Simulation summary

An ordered monolayer of the phosphonic acid C11H23O3P (R-PO(OH)2 → RPO3H* + ½ H2, R = undec-10-enyl) on (111) face of bare gold (molecular coverage 3.92 nm⁻², 2 per periodic cell) was studied in rev-vdW-DF2 (remark: this kind of calculation missed its lab check; such tilts were far too large; without the herringbone reconstruction), where its mean tilt of the tails from the surface normal equals 47 degrees.